Simulation summary

## Hf5Si3 in P63/mcm
r²SCAN results
closest Hf–Si contact distance: 2.70 Å
minimum Hf–Hf interatomic distance: 2.74 Å